Calculated properties

| Formula | Space group | Method | Remark | ΔH<sub>mix</sub> relative to Ca<sub>2</sub>AgBiS<sub>4</sub> (P2/m) and Ca<sub>2</sub>AgSbS<sub>4</sub> (P2/m) [meV/atom] |
|---|---|---|---|---|
| Ca4Ag2BiSbS8 | C2/m | TM | doubtful: it includes the strain energy of another functional's geometry | 0.714 |